Simulation summary

Formula  Symmetry  Case  Functional  Remark  Result
two-Si-backed N dangling-bond trap near Si3N4 on polar-face GaN  -  2.7 Å into the amorphous Si3N4 from interface 1, the Ga face, (0001), of GaN against Si3N4, total charge 0, reaction: N-H + H′2 → N-H′ + HH′  DFT-r2SCAN  one path at one site in one model; the bonds that change differ from those named; more than one step, with one saddle converged; only H's modes are counted, with one too many at the saddle; not checked against measurements  ZPE correction to Ea,fwd with ordinary hydrogen (protium) -0.052 eV; zero-point vibrational energy (ZPVE) correction to the forward barrier height, deuterium case -0.037 eV; ΔZPE‡_rev (H) 0.007 eV; ΔZPE‡_rev (D) 0.005 eV; ΔE_ZPE (reaction, H) -0.059 eV; ΔZPE of reaction for D -0.042 eV
the Σ9 (111)/(-1-15)[1-10] asymmetric tilt grain boundary in bcc Mo  -  -  LAK + Landauer transport  the same calculation in r2SCAN missed its lab check  RA 1.14 fΩ m²; average reflection probability R for electrons incident from the (111) grain 56.7 %; average reflection probability R for electrons incident from the (-1-15) grain 57.7 %; Landauer conductance per unit area 0.5030 ×10¹⁵ S/m²
corundum (Al2O3)  -  manganese-for-aluminum substitution (MnAl), defect charge +1, spin magnetic moment 3 μB  DFT-r2SCAN  -  on-site IFC of Mn (softest axis) 32.1 eV/Å²; on-site force constant of Mn along the intermediate principal axis 34.1 eV/Å²; on-site IFC of Mn (stiffest axis) 34.1 eV/Å²
amorphous multicomponent oxide with In, Ga and Zn cations in a mole ratio of 4:1:1  -  In atom (bonded to 5 O; to 6 O without the defect; 2.85 Å from the defect) at an O vacancy holding one H (charge -1; as H on metal; the missing O was bonded to 3 In and 1 Zn; nearest metals Ga at 1.7 Å, In at 1.7 Å, In at 2.5 Å, In at 2.9 Å and Zn at 3.2 Å)  LAK on r2SCAN geometries  such values missed their lab check, which had only other elements; a learned potential made the glass; metals trap two of the electrons, and in HSE06 such forms are almost never as stable as charge +1  QCC C_Q for In-115 283 MHz
ZrCl4 adsorbed on bare Cu(100)  -  coverage 0.99 per nm², intact  rev-vdW-DF2  the same calculation in r2SCAN+rVV10 missed its lab check  adsorption energy (negative if bound) -1.31 eV
O2 on clean Ge(100)-p(2×2) with buckled dimers  -  0.78 intact molecules per nm²  HSE06-D3//r2SCAN+rVV10  the same calculation in r2SCAN+rVV10 missed its lab check; at best metastable, as a reacted form is lower in r2SCAN+rVV10  adsorption energy (negative if bound) -1.46 eV
a-In-Zn-O (cation ratio In:Zn = 1:3)  -  Zn atom (bonded to 5 O; 3.44 Å from the defect) at interstitial H (charge +1; as a hydroxyl; nearest metals Zn at 2.5 Å, Zn at 2.5 Å, Zn at 2.6 Å, Zn at 2.6 Å and Zn at 2.6 Å)  DFT-r2SCAN  such values missed their lab check; a learned potential made the glass; includes a lasting rearrangement of the glass  ⁶⁷Zn NMR quadrupolar coupling parameter C_Q 18.6 MHz; ηQ 0.34
3C-SiC  F-43m, cubic  sodium-for-carbon substitution (NaC), charge state +3, off-center Na, free-carrier scattering neglected, defect concentration 1×10²⁰ cm⁻³, 300 K, RTA  PBEsol (partly with r2SCAN force constants) + T-matrix and Boltzmann transport  the same calculation in r2SCAN missed its lab check on dopants that give free carriers; the defect's scattering is probably a little low; from a small supercell, whose images affect the defect strongly; rough, as a distortion around the defect is nearly unstable  frequency at which the cumulative κL reaches 50% of its total 5.0 THz; phonon mean free path (MFP) at which cumulative κ reaches 50% of the total 190 nm
isolated system of one neutral copper atom and one neutral tantalum atom  -  lowest-energy state found, separate α and β spatial orbitals  scalar-relativistic r2SCAN  -  twice the total spin projection (2S_z) at 0.35 Å 2; twice the total spin projection (2S_z) at 0.4 Å 2; twice the total spin projection (2S_z) at 0.45 Å 2; twice the total spin projection (2S_z) at 0.5 Å 2; twice the total spin projection (2S_z) at 0.6 Å 4; twice the total spin projection (2S_z) at 0.7 Å 4
vacancy-compensated Mn-doped HfO2 in the antipolar Pbca structure, 6.25% Mn on cation sites, 3.12% V_O on O sites  -  zero stress, one Hf30Mn2O62 special quasirandom structure (SQS)  DFT (LDA)  not checked against measurements  pseudocubic short-axis length 4.939 Å; bpc (apc ≤ bpc ≤ cpc) 5.022 Å; pseudocubic long-axis length 5.170 Å
Si(OSiH3)2Cl–OSiH3 + H2O (aqueous Si–O cleavage assisted by H3PO4, SiO2 cluster model)  -  associative attack at 1 molar etchant, with 3 more water molecules included explicitly  PBE0-D3(BJ)/SMD//B3LYP-D4  this method missed its lab check  Δ‡G at 25 °C (greatest increase from the reactants or any preceding local minimum) 76.3 kJ mol⁻¹; log10(k_Eyring/s⁻¹) per bond at 25 °C with 1 mol/L etchant -0.6
amorphous multicomponent oxide with In, Ga and Zn cations in a mole ratio of 5:1:3  -  O atom (bonded to 2 In and 2 Zn; 3.35 Å from the defect) at an O vacancy (charge 0; the missing O was bonded to 2 In and 2 Zn; nearest metals Zn at 1.7 Å, Zn at 1.8 Å, In at 2.4 Å, In at 2.7 Å and Zn at 2.7 Å)  DFT-r2SCAN  not checked against measurements; a learned potential made the glass; with the core hole its sign may differ  O 1s binding energy shift without final-state effects, relative to the O average in the defect-free film 0.19 eV; O 1s binding energy shift without final-state effects, relative to the same atom in the absence of the defect -0.14 eV
the gas-phase dissociative ionization e⁻ + TiCpMe2 → TiCpMe + CH3⁺ + 2 e⁻  -  -  CCSD(T)//ωB97X-D3(BJ)  not checked against measurements  thermochemical threshold Eth(0 K) 12.40 eV
amorphous In2O3  -  O atom (bonded to 4 In; 2.60 Å from the defect) at an O vacancy holding one H (charge -1; as H on metal; the missing O was bonded to 3 In; nearest metals In at 1.8 Å, In at 1.9 Å, In at 2.2 Å, In at 3.5 Å and In at 3.5 Å)  LAK on r2SCAN geometries  such values missed their lab check; a learned potential made the glass; it may ionize in a larger cell; metals trap two of the electrons, and in HSE06 such forms are almost never as stable as charge +1  electric quadrupole coupling constant C_Q of the O-17 nucleus -3.29 MHz
a-In-Ga-O (cation ratio In:Ga = 3:1)  -  In atom (bonded to 6 O; 2.89 Å from the defect) at interstitial H (charge -1; as a hydroxyl; nearest metals Ga at 2.5 Å, In at 2.6 Å, In at 2.9 Å, Ga at 3.0 Å and In at 3.1 Å)  DFT-r2SCAN  not checked against measurements; a learned potential made the glass; metals trap two of the electrons, and in HSE06 such forms are almost never as stable as charge +1; without the cell's charged background, about 0.2 eV higher per unit of positive charge; with the core hole its sign may differ  In 1s binding energy shift without final-state effects, relative to the In average in the defect-free film 0.15 eV; In 1s binding energy shift without final-state effects, relative to the same atom in the absence of the defect 0.06 eV
atomic Sc adsorbed on Sc/Si-terminated ScSi(010) (axes c < a < b)  -  -  rev-vdW-DF2  the program warned about an electronic state  smallest bond length between Sc of the adsorbate and Si of the surface 2.57 Å; shortest bond from adsorbate Sc to surface Sc 3.31 Å
Pca21-phase Hf0.5Zr0.5O2 with W on 6.25% and vacancies on 3.12% of the cation sites, the vacancies compensating the dopant charge  -  zero external stress, one Zr15Hf14W2O64 SQS supercell, one domain, index 1 for the long axis and 3 for the polar axis, pointing along P relative to fluorite  DFT (LDA)  not checked against measurements  piezoelectric stress constant e33 -1.53 C/m2; piezoelectric stress constant e31 -1.43 C/m2; piezoelectric stress constant e32 -1.34 C/m2; piezoelectric stress constant e15 -0.19 C/m2; piezoelectric stress constant e24 0.64 C/m2
Al  Fm-3m, cubic  [100] tensile deformation with full transverse and shear relaxation  RPBE  past the first instability in r2SCAN  true axial stress σt under 35% tensile strain 11.9 GPa; true axial stress σt under 37.5% tensile strain 11.9 GPa; true axial stress σt under 40% tensile strain 11.8 GPa; true axial stress σt under 42.5% tensile strain 11.6 GPa
methylated a-SiO2 representing SiOCH, with surface densities of 2.8 nm⁻² for Si-CH3 and 1.4 nm⁻² for OH  -  reaction C-H* + RuO4 → C-(RuO4·H)* at a full inhibitor layer of butyl(dimethylamino)dimethylsilane (bound by SiMe2(nBu)(NMe2) + H* → SiC6H15* + C2H7N; 0.7 per nm²), A = 1.45 nm², P = 10 Pa  transition-state theory on rev-vdW-DF2//r2SCAN+rVV10  not checked against measurements; one patch of a glass that a learned potential made; the product can fall back, so it assumes a further step that takes 1 s; the slab may have a lower form; with estimated vibrations  log10(r_net / s⁻¹) per site at 150 °C, competing reactions neglected -10.0; log10(r_net / s⁻¹) per site at 250 °C, competing reactions neglected -9.1; log10(r_net / s⁻¹) per site at 350 °C, competing reactions neglected -9.6
β-Ga2O3  -  zinc-for-gallium substitution (ZnGa), charge +1, spin 1, on the Ga site with 4 O at a mean 1.84 Å, about Cs symmetry, nucleus: Ga with 6 O at 1.92 to 2.06 Å, 2.04 Å from the atom with the most spin, mean of 2 alike  DFT-HSE06  the isotropic part lacks core polarization  gallium-69 contact hyperfine constant -24.1 MHz; Ga-69 dipolar hyperfine constant A_dip (A∥ = A_iso + 2A_dip) 0.14 MHz
amorphous indium gallium zinc oxide (In:Ga:Zn = 4:2:3 in atomic ratio) with interstitial hydrogen  -  mean over 8 sites with 2 In around the site, Fermi level at the conduction band minimum, against ½H2  DFT-HSE06  a learned potential made the glass; not checked against measurements  ΔEf for q = -1, considering only hydridic H for q = -1 1.17 eV
SiO2 on the polar planes of SiC (4H polytype)  -  C atom (bonded to 1 C at 1.66 Å and 3 Si at 1.92 to 1.93 Å; bonded to the added C; 5.8 Å into the 4H-SiC from the interface at the C face (000-1) of 4H-SiC) at C on Si's site (charge 0; 6.4 Å into the 4H-SiC from the interface at the C face (000-1) of 4H-SiC) in a stack  HSE06 ΔSCF  atoms' shifts narrowly missed their lab check; one small model of the interface  C 1s CLS vs. the mean BE inside defect-free 4H-SiC 0.65 eV
a-In-Zn-O (cation ratio In:Zn = 2:1)  -  O atom (bonded to 3 In and 1 Zn; 3.63 Å from the defect) at interstitial H (charge +1; as a hydroxyl; nearest metals Zn at 2.3 Å, In at 2.6 Å, In at 2.7 Å, In at 2.8 Å and In at 2.8 Å)  DFT-r2SCAN  such values missed their lab check; a learned potential made the glass  electric quadrupole coupling constant C_Q of the O-17 nucleus 3.82 MHz; ηQ 0.55
(0001)-oriented β-Si3N4 capped with Cl and NH at respective areal densities of 6.0 and 6.0 per nm²  -  etch step (*N)2(*NH)SiCl + H2O(g) → (*N)2(*NH)Si(OH) + HCl(g) (H2O replacing Cl), cell area 1.50 nm²  HSE06-D3(BJ)//r2SCAN+rVV10  one edge is a state of the slab's back  lowest unoccupied eigenvalue of the reacted slab, referenced to the vacuum level, with no gas-phase products present -2.02 eV
abstraction reaction SiBr4 + SiCl3 → SiBr3 + SiBrCl3 in the gas phase  -  -  transition-state theory with Eckart tunneling on r2SCAN-D4//ωB97X-D3(BJ)  -  log10 rate constant (cm3 molecule-1 s-1, 100 °C, high-P limit) -16.4; log10 rate constant (cm3 molecule-1 s-1, 200 °C, high-P limit) -15.9; log10 rate constant (cm3 molecule-1 s-1, 300 °C, high-P limit) -15.7; log10 rate constant (cm3 molecule-1 s-1, 400 °C, high-P limit) -15.5
cyclic C(C(C)(CH2))CCHC(CH3)(O)CHCH adsorbed on Ru(10-11)  -  -  rev-vdW-DF2  -  smallest bond length between C of the adsorbate and Ru of the surface 2.12 Å; smallest bond length between O of the adsorbate and Ru of the surface 2.09 Å; r_max(C–C), adsorbate-internal bonds 1.53 Å; intramolecular C–O bond length of the adsorbed species 1.48 Å
thermal ALD of TaSi2 on Si-terminated TaSi2(10-12) using TaBr5 and then Si2H6  -  doses: 10 Pa for 2 s then 100 Pa for 10 s, with 5 s purges  a mean-field microkinetic model on r2SCAN+rVV10//rev-vdW-DF2 (worse than guessing on published processes)  this model missed its lab check; some by-products' volatility is assumed; saturation is unsure, as dense layers rebuild the surface; no growth of TaSi2; that may be false, as this functional puts deposition too far uphill  net GPC (Si, 100 °C) 0.00 atoms/nm²; net GPC (Ta, 100 °C) 0.00 atoms/nm²; net GPC (Si, 200 °C) 0.00 atoms/nm²; net GPC (Ta, 200 °C) 0.00 atoms/nm²; net GPC (Si, 300 °C) 0.079 atoms/nm²; net GPC (Ta, 300 °C) 0.039 atoms/nm²
aqueous [Ca(HO2)(OH)(H2O)5]  -  distorted pentagonal bipyramidal, singlet, ligand bound by 1 OH, protonated at coordinated O; ligand, in any protonation state: peroxide  ωB97M-V/SMD//B3LYP-D4 with no outer waters  -  Ca partial atomic charge (IAO) 1.76 e; partial charge of the coordinated HO2 group in the intrinsic atomic orbital basis -0.73 e; mean IAO partial charge on the H₂O ligands -0.02 e; intrinsic atomic orbital (IAO) charge of the hydroxo ligand -0.94 e; most positive IAO partial charge among the hydrogen atoms 0.425 e
Pd2Si  P-62m, hexagonal  F trapped at a vacancy of Si, the lowest of the inequivalent Si sites, F next to 1 Si, host Si displaced off the lattice sites  DFT-r2SCAN  -  F Bader charge -0.88 e; Bader atomic volume of fluorine 10.4 Å³
CoIn3  P42/mnm, tetragonal  r²SCAN geometry  PBEsol + Boltzmann transport with a constant relaxation time  the same calculation in r2SCAN missed its lab check on Hall coefficients for a constant mean free path; the mean Hall coefficient's sign depends on the scattering that is assumed  ordinary RH at 295 K (H ∥ a, low-field limit, negative if electron-like) 0.805 ×10⁻¹⁰ m³/C; low-field ordinary Hall coefficient RH at 295 K for B ∥ c -14.8 ×10⁻¹⁰ m³/C; ordinary RH at 295 K (low-field limit, directional average, negative if electron-like) -4.39 ×10⁻¹⁰ m³/C
dissociative electron capture by C3H8 in the gas phase giving C2H5 + CH3⁻  -  parent molecule: propane  PBE0-D3(BJ)//ωB97X-D3(BJ)  not checked against measurements  thermochemical threshold Eth(0 K) 3.73 eV
O vacancy with 2 added F atoms near the amorphous HfO2/amorphous In2O3 interface  -  0.6 Å into the a-In2O3 from interface 1  HISS  one site in one model; a lower structure may be missing; not checked against measurements  defect passivation energy, F2 molecule reference, mid-gap Fermi level of amorphous In2O3 (negative = energy released) -5.36 eV; E_pass for passivation with 2 HF molecules and H2 evolution, negative if exothermic, EF = midgap of amorphous In2O3 0.72 eV